First-principles data

1. TaN (space group No. 187), brittle cleavage on a (10$\bar{1}$0) plane containing an interstitial carbon layer, WC-type structure, 2.95 C per nm² or 1 per 4 primitive cells of the plane, neutral cell, cut between atomic planes 1.70 Å apart, with N outermost on one side and Ta on the other, with C on the relaxed surface after cleaving: r²SCAN (remark: r2SCAN probably overstates the clean faces' magnetism; the clean faces are a reconstruction, which may need heat to form) electron work function (of the face with C, on the side cut with Ta outermost) 3.55 eV
2. Ir (space group Fm-3m), triangular 10-atom Ir island on the (111) surface, unreconstructed, one layer high on the crystal's own sites, 6×6 cell, bounded by B steps (triangular microfacets): GGA-PBEsol electron work function 5.13 eV